First-principles data

[r2SCAN] ordered Hg0.5Cd0.5Te (C2/m, monoclinic): shear modulus G = 9 GPa, E-modulus = 24 GPa
[r²SCAN+U] CaCu3V4O12 (R-3): shear modulus G = 119 GPa, E-modulus = 305 GPa
[r²SCAN+rVV10] Cu3AuGa4Te8 (P1, triclinic): shear modulus G = 26 GPa, E-modulus = 68 GPa
[r2SCAN] DyRhGe (Pnma, orthorhombic): shear modulus G = 59 GPa, E-modulus = 154 GPa
[r²SCAN+rVV10] CuTlAs (P4/nmm, tetragonal): shear modulus G = 10 GPa, E-modulus = 28 GPa
[r2SCAN] LaMo2Si2C (P4/mmm, tetragonal): shear modulus G = 109 GPa, E-modulus = 270 GPa
[r²SCAN+rVV10] Hg3BeS4 (Pmn21, orthorhombic): shear modulus G = 21 GPa, E-modulus = 58 GPa
[r2SCAN] Rh6CuIn5 (Cmmm): shear modulus G = 75 GPa, E-modulus = 197 GPa
[r2SCAN] ScZrCoSi2 (C2/m, monoclinic): shear modulus G = 98 GPa, E-modulus = 239 GPa
[r2SCAN] CuIn5Te8 (C2, monoclinic): shear modulus G = 15 GPa, E-modulus = 39 GPa
[r2SCAN] LaNbN2 (R-3m): shear modulus G = 119 GPa, E-modulus = 301 GPa
[PBEsol] PtGa (P63/mmc, hexagonal): shear modulus G = 41 GPa, E-modulus = 114 GPa
[r2SCAN] CuPdO2 (Pmna, orthorhombic): shear modulus G = 41 GPa, E-modulus = 115 GPa
[r2SCAN] HfNi15Sn4 (P4/mmm): shear modulus G = 88 GPa, E-modulus = 228 GPa
[r²SCAN+rVV10] Nd2CdSb4 (P-4m2, tetragonal): shear modulus G = 31 GPa, E-modulus = 79 GPa
[r²SCAN+rVV10] Pb8Sn7TaTe16 (Cm, monoclinic): shear modulus G = 20 GPa, E-modulus = 51 GPa
[PBEsol] CrZr7(P2O7)8 (P-1, triclinic): shear modulus G = 42 GPa, E-modulus = 95 GPa
[r2SCAN] defect chalcopyrite HgGa2S4 (I-4, tetragonal): shear modulus G = 23 GPa, E-modulus = 59 GPa
[r2SCAN] ordered Mg0.5Zn0.5S (I-42d, tetragonal): shear modulus G = 27 GPa, E-modulus = 71 GPa
[r2SCAN] Ni4GeB (P21/m, monoclinic): shear modulus G = 53 GPa, E-modulus = 146 GPa
[r²SCAN+rVV10] ordered In0.5Al0.5Bi (P-4m2, tetragonal): shear modulus G = 21 GPa, E-modulus = 53 GPa
[r2SCAN] Cu3IO4 (Fm-3m, cubic): shear modulus G = 53 GPa, E-modulus = 142 GPa
[r²SCAN+U] marinite Li2Fe(SO4)2: shear modulus G = 28 GPa, E-modulus = 71 GPa
[r2SCAN] MnFeGa (P63/mmc): shear modulus G = 80 GPa, E-modulus = 203 GPa
[r²SCAN+rVV10] BaMg2O3 (Immm, orthorhombic): shear modulus G = 70 GPa, E-modulus = 175 GPa
[r2SCAN] Fe6CoSi (R3m, rhombohedral): shear modulus G = 83 GPa, E-modulus = 216 GPa
[r²SCAN+rVV10] CdInAlS4 (I-4, tetragonal): shear modulus G = 18 GPa, E-modulus = 47 GPa
[r2SCAN] Zr4FeN2 (Cmcm, orthorhombic): shear modulus G = 109 GPa, E-modulus = 270 GPa
[r2SCAN] Pt5Ge2 (C2/c, monoclinic): shear modulus G = 55 GPa, E-modulus = 151 GPa
[r2SCAN] Nb3Ge2 (P4/mbm): shear modulus G = 97 GPa, E-modulus = 249 GPa
[r2SCAN] Cr4Al (I4/m): shear modulus G = 127 GPa, E-modulus = 278 GPa
[r2SCAN] Sc4RuCu3 (P4/mmm, tetragonal): shear modulus G = 47 GPa, E-modulus = 123 GPa